1. Mn4CaO5 (space group I4/m): r²SCAN+U, Reuss's bound at 300 K KR (300 K, r2SCAN+U) 140.2 GPa